SiO(SO₃) (P2₁/c) was studied in r2SCAN+rVV10, where its volume per atom equals 13.8 Å3/atom.